{"compound": "rhombohedral dibismuth tritelluride", "space_group": "R-3m", "system": "Ca at the Bi position (Ca(Bi))", "method": "r2SCAN+rVV10 with HSE06 band edges", "remark": "this method missed its lab check", "highest stable charge q [e]": 0.00, "lowest stable defect charge state [e]": -1}
{"compound": "α-cristobalite SiO2(101) with 4.9 single silanols per nm²", "system": "reaction Y-O-H* + Zr(NMe2)4 → Y-O-Zr(NMe2)3* + HNMe2 (next cycle's ligand exchange; following O-H* + YCp3 → O-Y(C5H5)2* + CpH and then O-Y(C5H5)2* + H2O → O-Y(C5H5)(OH)* + CpH and then O-Y(C5H5)(OH)* + H2O → O-Y(OH)2* + CpH; the grafted Y is bonded to three O and one OH of the surface), 1.63 nm² cell", "method": "HSE06-D3(BJ)//r2SCAN+rVV10", "remark": "a surface group had already gained or lost an atom, unlike in the equation; the starting fragment isn't quite the equation's", "position of the reacted slab's lowest empty electronic state relative to E_vac after release of any product gas [eV]": -0.88}